Calculated properties

According to ωB97X-D3(BJ), the gas-phase abstraction reaction between Hf(N(CH₃)₂)4 and OH producing Hf(CH₃NCH₂)(N(CH₃)₂)3 plus H₂O has a Hirshfeld charge on the Hf in the first product of 0.71 e, a O-H distance (new bond in the second product) of 0.96 Å, a O-H Mayer bond order (new bond in the second product) of 1.00 and a Hirshfeld charge on the O in the second product of -0.33 e.